Calculated properties

* GeSi5 (Imm2), +3.6% shear strain between [100] and [001]: DFT (PBEsol) (remark: doubtful: the gap is so narrow that the bands may be inverted) harmonic average of the effective mass of holes over crystal directions 0.205 m0
* titanium orthosilicate (R-3m), at a pressure of 8 GPa: DFT (PBE) harmonic average of the effective mass of holes over crystal directions 1.099 m0
* defect chalcopyrite zinc gallium selenide: SCAN harmonic average of the effective mass of holes over crystal directions 0.307 m0
* Sc2InAlO6 (R3), +2% biaxial strain in the (0001) plane, other dimensions held: mBJ (remark: doubtful) harmonic average of the effective mass of holes over crystal directions 2.132 m0
* PbGe4Se2Te3 (Cm): LAK harmonic average of the effective mass of holes over crystal directions 0.068 m0
* ordered Ge₀.₅Si₂.₅N₄ (Pm): AM05 harmonic average of the effective mass of holes over crystal directions 1.037 m0
* HfZr₂SnS₈ (I-4), at a pressure of 4 GPa: DFT (PBEsol) harmonic average of the effective mass of holes over crystal directions 0.487 m0
* KNaSeO₄ (P-3m1): DFT (PBEsol) (remark: doubtful) harmonic average of the effective mass of holes over crystal directions 4.463 m0
* Sr₂MgGe₂O₇ melilite, +0.5% [001] uniaxial strain: rSCAN (remark: doubtful) harmonic average of the effective mass of holes over crystal directions 6.332 m0
* BaMoS4 (I41/a), -3% uniaxial strain along [001], other dimensions held: DFT (PBEsol) harmonic average of the effective mass of holes over crystal directions 1.040 m0, strain-induced change in total energy 4.724 meV/atom, uniaxial stress σ (positive in tension) -1.749 GPa
* ScB5N6 (P-62m), on the lattice of AlB5N6: revTPSS (remark: doubtful) harmonic average of the effective mass of holes over crystal directions 1.892 m0
* ordered Hf₀.₂₅Zr₀.₇₅O₂ (P-4m2), biaxial ε∥ = +0.8%, (001) plane: r2SCAN meta-GGA (remark: doubtful) harmonic average of the effective mass of holes over crystal directions 1.473 m0
* Hf₂N₂S (P6₃/mmc), -4.5% equibiaxial strain in (0001), other strain components zero: RPBE harmonic average of the effective mass of holes over crystal directions 0.429 m0
* HfSiO4 (P21/m), on the lattice of HfTiO4: r2SCAN meta-GGA harmonic average of the effective mass of holes over crystal directions 2.056 m0
* Cd₃InScO₆ (R3m): DFT (PBEsol) harmonic average of the effective mass of holes over crystal directions 1.129 m0
* Sn₃HfF₁₀ (Pmmm): DFT (PBE) (remark: doubtful) harmonic average of the effective mass of holes over crystal directions 2.117 m0